First-principles data

Crystal & Symmetry & Method & λ at the reflectance dip [nm] & dip reflectance [%] \\
\hline
Ti3Ni2In3 & P-62m & r2SCAN & 420 & 45 \\
Y2CoAl4Ge2 & I4/mmm & r2SCAN & 530 & 43 \\
BaLaIn6 & Pmm2 & r2SCAN & 420 & 60 \\
TaCuZnGa & Pmmm & r2SCAN & 610 & 39 \\
La3Pt4Zn4 & Immm & r2SCAN & 460 & 43 \\
YMgAu & P-62m & r2SCAN & 430 & 53 \\
Sr6Sn2Ge & P-62m & r2SCAN & 410 & 37 \\
RhPd & R-3m & r2SCAN & 440 & 73 \\
Li4Cu2GaGe & P-4m2 & r2SCAN & 420 & 9 \\
Y8BTe4Se3 & R-3m & r²SCAN+rVV10 & 410 & 21 \\
Y4Zn2In5 & P2/m & r2SCAN & 510 & 52 \\
CaPd5Bi2 & I4/mmm & r2SCAN & 720 & 60 \\
Y6GaP2S3 & C2/m & r2SCAN & 520 & 26 \\
YZrRuIr & P4mm & r2SCAN & 470 & 40 \\
ScZrC & P2_1/c & r2SCAN & 430 & 29 \\
SrPdAg4 & F-43m & r2SCAN & 410 & 46 \\
ZrGa3Al2 & Cmmm & r2SCAN & 570 & 59 \\
Ba2PdAuIn4 & Amm2 & r2SCAN & 460 & 50 \\
MgAg8Au2 & C2/m & r2SCAN & 400 & 35 \\
NbCoRuIn & F-43m & r2SCAN & 670 & 49 \\
Sr3Ir4Ge4 & I-43m & r2SCAN & 440 & 32 \\
CaLaPtAu & F-43m & r2SCAN & 730 & 39 \\
Sc5PtCu4 & P4/mmm & r2SCAN & 460 & 26 \\
MgTiNiZn & F-43m & r2SCAN & 420 & 42 \\